Ag2ZnGeSe3S (space group Cm) / TASK / electron effective mass m* 0.16 mₑ
TaTiN2 (space group Cmc21) / DFT-r2SCAN / density of electronic states g(E) within roughly 0.2 eV on either side of the Fermi level 0.609 states/eV per atom